InIr2Ti (Fm-3m) by DFT-PBEsol => density of states within about 0.2 eV of the Fermi level 1.263 states/eV per atom, mean Fermi velocity 1.968 10⁵ m/s